r2SCAN+rVV10 predicts that HfO<sub>2</sub> (Pca2₁) doped with Ti at 6.25% of the cation sublattice ((111) film at -2% biaxial strain, one quasi-random Hf30Ti2O64 cell) has a mean displacement of the anions along the polar axis from the cubic fluorite positions of 0.301 angstrom.